Simulation summary

* Co2B (dicobalt boride) (I4/mcm): DFT-r2SCAN bulk modulus 281 GPa
* KNa2CuGe3Si (Pmn21): DFT-r2SCAN bulk modulus 27 GPa
* NiPd3Cu2In2 (Fmmm): DFT-r2SCAN bulk modulus 154 GPa
* ordered Ga0.5Al0.5Te (Cmc21): r2SCAN+rVV10 bulk modulus 23 GPa
* ordered Ba0.375Ca0.625Te (R-3m): r2SCAN+rVV10 bulk modulus 38 GPa
* Rh6Pb4O19 (I23): DFT-r2SCAN bulk modulus 60 GPa
* MnZn8Hg7Se8S8 (R3m): r2SCAN+rVV10 bulk modulus 65 GPa
* NbZrSi (I4/mmm): DFT-r2SCAN bulk modulus 156 GPa
* MgY8CaSi6O26 (P3): DFT-r2SCAN bulk modulus 135 GPa
* W2Ta14Sb (I4/mmm): r2SCAN+rVV10 bulk modulus 215 GPa
* NiMgLa4 (F-43m): DFT-PBEsol bulk modulus 42 GPa
* Sn3Ni4 (Pm): DFT-r2SCAN bulk modulus 140 GPa